Calculated properties

Na₂MgSn [P6₃/mmc] by r2SCAN -> net moment 0.00 μB/atom
Zr₆PdZn [I4/mmm] by r2SCAN -> volume 20.9 Å³/atom
Fe₃Ir₄ [C2/m], (111) slab by r2SCAN -> work function 4.70 eV
PrCo2In [Pmma] by PBEsol+DMFT at 600 K with a fixed double counting (remark: 4f levels left out) -> magnetic ions' share of the states at the poorer edge of the gap by DMFT, taken as 0 if there is no gap or a wide band sets it 0.00 %
LiSrSb [Pnma] by r2SCAN with spin-orbit coupling -> inversion energy by r2SCAN (negative if inverted) 1.43 eV
CuCrSnTe₄ [Imma] by r2SCAN -> volume 27.8 Å³/atom
Ti4Cr2Ge5 [Ibam] by r2SCAN -> energy of formation -0.49 eV/atom
SrAu₂In₂ [Pnma] by PBEsol -> net moment 0.00 μB/atom
BaAg₂O₂ [P3̄m1], (101̄0) slab by r2SCAN (remark: perhaps lowered by a distortion) -> surface energy 0.27 J/m2
HfZr5N6 [P63/mcm] by PBEsol -> shear modulus 179 GPa, Young's modulus 439 GPa
BaN2 [C2/c], (111) surface by r2SCAN -> surface energy 0.44 J/m2
HfVGe [I4/mmm] by r2SCAN -> bulk modulus 142 GPa
A15 Nb3Ge [Pm-3n], (211) surface by r2SCAN -> work function 3.80 eV
Ni₆AlSi [P4/mmm], u: 11.7, j: 0.93, double counting: fixed, bands: r2scan, kelvin: 833 by r2SCAN+DMFT at 833 K with U = 11.7 eV, J = 0.93 eV and a fixed double counting, paramagnetic -> paramagnet's gap by DMFT 0.0 eV, paramagnet's largest lasting local moment along one axis by DMFT 0.20 μB
MnCo₅ [Cmmm], (001) slab by r2SCAN -> surface energy 2.40 J/m2
Zr3TiN4 [R-3m] by r2SCAN -> shear modulus 164 GPa, Young's modulus 408 GPa
ZnV3O7 [Pnma], transition: Curie by HSE06 fit to orders -> Curie-Weiss temperature by the fit to orders in HSE06 11 K
Hf₄C₃P [R3̄m] by r2SCAN -> density 11.77 g/cm³, energy above competing phases 21 meV/atom, cohesive energy 7.61 eV/atom, states at Fermi level 0.13 per eV per atom
ordered GeSe₀.₇₅S₀.₂₅ [P1̄], light: sun, lifetime: 1, gap: HSE06, bands: semilocal, electron mobility: 140, shift: 0.24 by AMSET (on r2SCAN's bands) (remark: with an input set by hand) -> mobility of holes in the cell 31.0 cm²/(V s)
BiInTe₂ [R3̄m] by r2SCAN+rVV10 -> shear modulus 24 GPa, Young's modulus 60 GPa
BiCo₃O₈ [P4₁] by r2SCAN+U -> bulk modulus 105 GPa
NdCo12B6 [R-3m], (01-12) surface by r2SCAN -> work function 4.66 eV
Zn₂Sn₂As₃N [C2], (001) slab by r2SCAN -> ionization energy 5.02 eV
Ag₃V₄O₁₂ [C2] by r2SCAN+U -> volume 14.5 Å³/atom
MnIr₄ [I4/m] by r2SCAN -> net moment 0.00 μB/atom
As₂Se₃ [C2/m] by HSE06 -> calculated band gap 1.06 eV; vs experiment: As2Se3 (amorphous): optical gap 1.7 eV (optical absorption edge)
YNiSn [P-62m] by r2SCAN -> shear modulus 59 GPa, Young's modulus 147 GPa
NdCdIn2 [P4/mmm], (211) surface by r2SCAN -> surface energy 0.98 J/m2
Rb₂K(CO₃)F [C2] by diffusion Monte Carlo on cohesion (with LDA's fixed nodes, against r2SCAN) -> correction by diffusion Monte Carlo to the cohesive energy 0.01 eV per atom
CsTa(PO₄)₂ [P3̄m1] by r2SCAN -> net moment 0.00 μB/atom
Ti₂ZnN [Cmcm] by r2SCAN -> shear modulus 111 GPa, Young's modulus 272 GPa
wurtzite AlN [P63mc], temperature: 300 by Boltzmann equation in r2SCAN -> mean lattice thermal conductivity at 300 K by the Boltzmann equation in r2SCAN 330.60 W/(m K), lattice thermal conductivity in its worst direction at 300 K by the Boltzmann equation in r2SCAN 308.54 W/(m K), ratio of the best direction's lattice thermal conductivity to the worst's at 300 K by the Boltzmann equation in r2SCAN 1.11, mean width of the phonons, as a share of their frequency, at 300 K by the Boltzmann equation in r2SCAN 0.19 %, share of the lattice thermal conductivity that is tunnelling between modes at 300 K by the Boltzmann equation in r2SCAN 0.03 %; vs experiment: thermal conductivity 285 W/(m K) (300 K)